crystal & symmetry & system & theory & remark & result \\
\hline
HfPdCuIn & F$\bar{4}$3m, cubic & - & PBEsol+SOC & - & density of electronic states g(E) within roughly 0.2 eV on either side of the Fermi level 0.392 states/eV per atom; average Fermi velocity 5.106 10⁵ m/s \\
RuPt & P4/mmm, tetragonal & - & HSE06 hybrid DFT & - & density of electronic states g(E) within roughly 0.2 eV on either side of the Fermi level 0.914 states/eV per atom; average Fermi velocity 7.283 10⁵ m/s \\
1T-NbS$_2$ & - & -0.5% uniaxial strain parallel to [0001] & GFN1-xTB (tight binding) & doubtful: it relaxed to a cell whose proportions differ from the given one's by over 8% & density of electronic states g(E) within roughly 0.2 eV on either side of the Fermi level 1.119 states/eV per atom; average Fermi velocity 2.050 10⁵ m/s; strain energy 0.336 meV per atom; tension-positive uniaxial stress -0.869 GPa \\
ZrTi3Si3Ge & Pm & +5.4% shear strain between [100] and [010] & GGA-PBEsol & - & density of electronic states g(E) within roughly 0.2 eV on either side of the Fermi level 0.388 states/eV per atom; strain energy 11.79 meV per atom; tangential stress 4.445 GPa \\
LaPd$_3$Ni$_2$ & P6/mmm, hexagonal & - & r2SCAN meta-GGA & - & density of electronic states g(E) within roughly 0.2 eV on either side of the Fermi level 0.934 states/eV per atom; isotropic shear modulus μ (Hill approximation) 55.55 GPa; E$_{Hill}$ 147.8 GPa; C11 207.8 GPa; C12 111.7 GPa; C13 107.4 GPa \\
YCuSi & P4/nmm, tetragonal & at p = 3 GPa & AM05 & - & density of electronic states g(E) within roughly 0.2 eV on either side of the Fermi level 0.400 states/eV per atom \\
YPdAu$_4$ & F$\bar{4}$3m, cubic & - & HSE06 hybrid DFT & - & density of electronic states g(E) within roughly 0.2 eV on either side of the Fermi level 0.482 states/eV per atom \\
CoPt$_2$Cu$_3$ & Pmmm, orthorhombic & - & PBEsol+SOC & - & density of electronic states g(E) within roughly 0.2 eV on either side of the Fermi level 0.735 states/eV per atom; maximum atom-resolved spin moment 1.818 μ_B; magnitude of the largest atomic orbital magnetic moment 0.069 μ_B \\
FeCo$_2$Ni & I$\bar{4}$m2, tetragonal & biaxially strained by -1.6% in the (001) plane & r2SCAN meta-GGA & - & density of electronic states g(E) within roughly 0.2 eV on either side of the Fermi level 0.717 states/eV per atom; average Fermi velocity 3.975 10⁵ m/s; spin polarization around the Fermi energy -64.08 %; maximum atom-resolved spin moment 2.933 μ_B; orbital moment m$_{orb}$ of the most strongly magnetic element 0.052 μ_B; strain energy 2.740 meV per atom \\
TiNi$_3$SiGe & P$\bar{6}$m2, hexagonal & - & DFT-LDA & - & density of electronic states g(E) within roughly 0.2 eV on either side of the Fermi level 0.717 states/eV per atom \\
HfAu$_4$Zn & C2/m, monoclinic & - & vdW-DF-cx & - & density of electronic states g(E) within roughly 0.2 eV on either side of the Fermi level 0.306 states/eV per atom \\
B11 TiAu & P4/nmm & - & DFT-LDA & - & density of electronic states g(E) within roughly 0.2 eV on either side of the Fermi level 0.500 states/eV per atom; average Fermi velocity 4.085 10⁵ m/s \\
Ta2Pd & I4/mcm & on the lattice of Ta2Ni & rSCAN & - & density of electronic states g(E) within roughly 0.2 eV on either side of the Fermi level 0.859 states/eV per atom \\
PdAl2 & Fm-3m & -1% biaxial strain in the (110) plane & GGA-PBEsol & - & density of electronic states g(E) within roughly 0.2 eV on either side of the Fermi level 0.383 states/eV per atom; average Fermi velocity 10.57 10⁵ m/s; strain energy 1.417 meV per atom; ⟨σ$_∥$⟩ (tension positive) -1.628 GPa \\
SnTe2 & P63/mmc & - & HSE06 hybrid DFT & doubtful & density of electronic states g(E) within roughly 0.2 eV on either side of the Fermi level 0.297 states/eV per atom \\
MnFeCoNi5 & Amm2 & - & v2-sregTM & - & density of electronic states g(E) within roughly 0.2 eV on either side of the Fermi level 0.565 states/eV per atom; spin polarization around the Fermi energy -26.26 %; maximum atom-resolved spin moment 3.309 μ_B \\